Simulation summary

* wurtzite InAs (space group P6$_{3}$mc), +1% equibiaxial strain in (0001): DFT-PBEsol minimum optical phonon frequency ω$_{min}$ at the Γ point (imaginary modes negative) 38.01 cm⁻¹
* YScN$_{2}$ (space group P4/mmm), +5.4% [001]/[110] shear strain: MACE-MPA-0 (machine-learned potential) minimum optical phonon frequency ω$_{min}$ at the Γ point (imaginary modes negative) -106.7 cm⁻¹
* TiTaVN$_{3}$ (space group Imm2): PET-OMat-S (machine-learned potential) minimum optical phonon frequency ω$_{min}$ at the Γ point (imaginary modes negative) -103.1 cm⁻¹
* Ir4InAlB4 (space group C2/m): PET-MAD-S 1.6 (machine-learned potential) (remark: doubtful: it relaxed to a cell whose proportions differ from the given one's by over 8%) minimum optical phonon frequency ω$_{min}$ at the Γ point (imaginary modes negative) 74.82 cm⁻¹
* HfSSe (space group P3m1), -0.75% strain applied along the [1$\bar{1}$00] axis: PBE+D3(BJ) minimum optical phonon frequency ω$_{min}$ at the Γ point (imaginary modes negative) 108.0 cm⁻¹
* ordered Sc$_{0.4}$In$_{0.2}$Al$_{0.4}$N (space group R$\bar{3}$m), -1% strain applied along the [0001] axis: MACE-MPA-0 (machine-learned potential) minimum optical phonon frequency ω$_{min}$ at the Γ point (imaginary modes negative) 100.5 cm⁻¹
* CdZn$_{2}$Te$_{3}$ (space group P3m1), +2% strain applied along the [1$\bar{1}$00] axis: DFT (r2SCAN) minimum optical phonon frequency ω$_{min}$ at the Γ point (imaginary modes negative) 31.29 cm⁻¹
* ScPbPBr$_{2}$ (space group P$\bar{6}$m2), at 4.5 GPa: r2SCAN+rVV10 minimum optical phonon frequency ω$_{min}$ at the Γ point (imaginary modes negative) -152.5 cm⁻¹
* WC-type MoN (space group P$\bar{6}$m2): DFT-PBEsol minimum optical phonon frequency ω$_{min}$ at the Γ point (imaginary modes negative) 506.2 cm⁻¹
* BN (space group Fmm2), -2.4% equibiaxial strain in (010): optB88-vdW minimum optical phonon frequency ω$_{min}$ at the Γ point (imaginary modes negative) 695.4 cm⁻¹
* Si$_{4}$C$_{3}$Ge (space group P$\bar{4}$3m): DFT (LDA) minimum optical phonon frequency ω$_{min}$ at the Γ point (imaginary modes negative) 202.0 cm⁻¹
* TiNbMo$_{2}$O$_{10}$ (space group P4mm): PET-OMat-S (machine-learned potential) minimum optical phonon frequency ω$_{min}$ at the Γ point (imaginary modes negative) 88.41 cm⁻¹
* GeSb$_{2}$Se$_{4}$ (space group I$\bar{4}$m2): DFT (LDA) minimum optical phonon frequency ω$_{min}$ at the Γ point (imaginary modes negative) -117.9 cm⁻¹
* hexagonal diamond Si (space group P63/mmc), -0.5% biaxial strain in the (10-10) plane: DFT (LDA) minimum optical phonon frequency ω$_{min}$ at the Γ point (imaginary modes negative) 96.03 cm⁻¹
* Ta4Nb4As3P5 (space group Pm): PET-MAD-S 1.6 (machine-learned potential) minimum optical phonon frequency ω$_{min}$ at the Γ point (imaginary modes negative) 67.09 cm⁻¹
* GaAlNP (space group Pmc2$_{1}$): SevenNet-l3i5 (machine-learned potential) minimum optical phonon frequency ω$_{min}$ at the Γ point (imaginary modes negative) 81.74 cm⁻¹
* L12 AuNi$_{3}$: EAM (force field) minimum optical phonon frequency ω$_{min}$ at the Γ point (imaginary modes negative) 132.6 cm⁻¹
* ordered Sn$_{0.25}$Ge$_{0.5}$Si$_{0.25}$O$_{2}$ (space group Cmmm): MACE-MPA-0+D3(BJ) (machine-learned potential) minimum optical phonon frequency ω$_{min}$ at the Γ point (imaginary modes negative) 154.6 cm⁻¹
* half-Heusler MgCuSb (space group F$\bar{4}$3m), +0.75% equibiaxial strain in (001): DFT-PBEsol minimum optical phonon frequency ω$_{min}$ at the Γ point (imaginary modes negative) 161.7 cm⁻¹
* Mn$_{2}$CoPd (space group P4/mmm): DFT-PBEsol minimum optical phonon frequency ω$_{min}$ at the Γ point (imaginary modes negative) 161.3 cm⁻¹
* LiYTe2 (space group R-3m): DFT (LDA) minimum optical phonon frequency ω$_{min}$ at the Γ point (imaginary modes negative) 97.77 cm⁻¹
* ordered ZnS$_{0.5}$Se$_{0.5}$ (space group P3m1): DFT (r2SCAN) minimum optical phonon frequency ω$_{min}$ at the Γ point (imaginary modes negative) 63.64 cm⁻¹
* ordered Ba$_{0.5}$Ca$_{0.5}$TiO$_{3}$ (space group Pmm2), in the BaSrTi$_{2}$O$_{6}$ lattice: DFT-PBEsol minimum optical phonon frequency ω$_{min}$ at the Γ point (imaginary modes negative) -69.61 cm⁻¹, mean high-frequency relative permittivity 5.973, polarization-averaged long-wavelength refractive index 2.444
* cubic antiperovskite Ba$_{3}$NAs, under uniaxial strain of +1% in the [111] direction, other dimensions fixed: PET-OMat-S (machine-learned potential) minimum optical phonon frequency ω$_{min}$ at the Γ point (imaginary modes negative) -136.3 cm⁻¹